Calculated properties

| crystal | space group | case | method | remark | me* [mₑ] | lab value |
|---|---|---|---|---|---|---|
| C7H8P4Te | P21 | - | rVV10 | - | 3.08 | - |
| Cl7IMo2O2 | P1 | - | r2SCAN+rVV10 | - | 1.44 | - |
| I2Br | C2 | +0.5% uniaxial strain along [100] | PBEsol+D3(BJ) | - | 0.71 | - |
| C6H18Cr2N12 | R-3 | at 1 GPa | r2SCAN+rVV10 | - | 3.32 | - |
| carbon disulfide | P42/mnm | at 0.5 GPa | r2SCAN+D3(BJ) | doubtful | 1.08 | - |
| BrI2K3 | Imm2 | - | DFT-HSE06 | - | 0.46 | - |
| Bi2Se3 | Pccn | - | r2SCAN+D3(BJ) | - | 0.27 | Bi2Se3 (trigonal, R-3m): electron mass = 0.15 m_e (density-of-states) |
| I2OPb3Se | Cm | - | DFT-r2SCAN | - | 0.32 | - |